Calculated properties

compound	functional	remark	thermochemical threshold at 0 K [eV]
gas-phase fragmentation of TiCl3(NSi2H6) into separated NSi2H6⁺ (isomerized) and TiCl3⁻ ions by inelastic electron scattering	B2GP-PLYP-D3(BJ)//ωB97X-D3(BJ)	not checked against measurements	7.81
gas-phase electron-impact dissociative ionization e + PdOCl → PdO⁺ + Cl + 2e	CCSD(T)//ωB97X-D3(BJ)	not checked against measurements	11.92
dissociative electron attachment to gas-phase IrF5 yielding F⁻ and IrF4	ωB97M-V//ωB97X-D3(BJ)	not checked against measurements; includes a large, rough spin-orbit shift	-1.46
gas-phase ion-pair formation e⁻ + AlMe2(OH2) → AlMe2⁻ + H2O⁺ + e⁻	ωB97M-V//ωB97X-D3(BJ)	not checked against measurements	12.05